| crystal | space group | system | method | remark | calculated band gap [eV] | experimental value |
|---|---|---|---|---|---|---|
| CsNaCd$_{2}$Sb$_{2}$(11$\bar{2}$0) slab | P$\bar{3}$m1 | 9.7 Å thick film | LDA | - | 0.52 | - |
| Cs$_{2}$LiSb | Cmcm | - | HSE06 | - | 1.47 | - |
| NbVO$_{5}$(010) slab | P2$_{1}$/m | 5.5 Å thick film | HSE06 | - | 3.88 | - |
| CmPd$_{3}$ | Pm$\bar{3}$m | - | r2SCAN+SOC | not the ground state | 0.00 | - |
| bcc Fe(110) slab | - | 5.9 Å thick film | PBEsol+DMFT | - | 0.00 | bulk Fe (Im-3m): band gap = 0 eV (a metal, no gap) |
| Ca$_{5}$Ag(100) slab | C2/m | 12.1 Å thick film | r2SCAN | - | 0.00 | - |
| LaCoAl(100) slab | P2$_{1}$/c | 9.4 Å thick film | HSE12 | - | 0.00 | - |
| TiVRuSn | F-43m | (110) surface, 6.7 Å film | PBEsol+DMFT | - | 0.00 | - |
| AgHg$_{2}$GaSe$_{4}$ | I$\bar{4}$2m | - | HSE06 | - | 0.58 | - |
| K$_{2}$PuCl$_{6}$ | C2/m | - | HSE06 | - | 3.21 | - |
| Ba$_{4}$LiAg$_{3}$Cu$_{4}$As$_{8}$ | I$\bar{4}$2m | - | r2SCAN+SOC | - | 0.00 | - |
| NaSc₂NbN₄ | Fmm2, No. 42 | - | sX-LDA | - | 1.76 | - |